First-principles data

| formula | symmetry | functional | remark | net magnetization [μB/atom] |
|---|---|---|---|---|
| stannite-type Cu2HgSiTe4 | - | r2SCANh | - | 0.0 |
| Ni4P2Sc | No. 65 | r²SCAN | - | 0.0 |
| AgF6Fr2In | No. 225 | HSEsol | - | 0.0 |
| Mg3Sn | Pm-3m | r²SCAN | - | 0.0 |
| Cu2GeMnO4 | No. 21 | r2SCAN+U | - | 0.0 |
| SeSi | No. 166 | r2SCAN+rVV10 | - | 0.0 |
| Rh2O3 | R-3c | r²SCAN | - | 0.0 |
| BaO5Pt2 | No. 15 | r²SCAN | - | 0.0 |
| spinel CoNi2O4 | No. 227 | r2SCAN+U | - | 0.1 |
| Ag3Br6Lu | No. 15 | r2SCAN+rVV10 | - | 0.0 |
| CuAlMo2N4 | R-3m | r²SCAN | - | 0.0 |
| ordered Ge0.75Si0.25 | No. 115 | r²SCAN | - | 0.0 |
| Sc2AlN3 | P-3m1 | r²SCAN | - | 0.0 |
| AlHg2LiNi4O8 | No. 10 | r2SCAN+U | - | 0.0 |
| CuIn2LiTe4 | No. 7 | r2SCAN+rVV10 | - | 0.0 |
| K2Te8Ti5 | No. 10 | r²SCAN | the magnetic order is undecided | 0.2 |
| LaZnSiSb | P-4m2 | r2SCAN+rVV10 | - | 0.0 |
| C4Fe8ScSi4Tb3 | No. 15 | r²SCAN | 4f moments left out | 0.0 |
| AsGaPoZn | No. 156 | r²SCAN | - | 0.0 |
| Na2SnTeO6 | P21/c | r²SCAN | - | 0.0 |
| BiNi2V | No. 194 | r²SCAN | - | 0.0 |
| Ni2S2Te | No. 2 | r2SCAN+rVV10 | - | 0.0 |
| Mg3Ru2In5 | I4132 | r²SCAN | - | 0.0 |
| S5Si2 | No. 142 | r2SCAN+rVV10 | - | 0.0 |
| Hf2Nb2Fe4Ge3Si4 | Cmm2 | r²SCAN | - | 0.0 |
| B4CSc3 | No. 166 | r²SCAN | - | 0.0 |
| CoNiO5Sn | No. 2 | r2SCAN+U+rVV10 | the magnetic order is undecided | 0.4 |
| Li2FeSiO4 | P21/c | r2SCAN+U | - | 0.0 |
| O5PV | No. 40 | r²SCAN | - | 0.0 |
| IrMg6O8 | No. 225 | r²SCAN | the magnetic order is undecided | 0.1 |
| MgMoO3 | No. 9 | r2SCAN+U | - | 0.0 |
| Hf3MgMo | No. 221 | r²SCAN | - | 0.1 |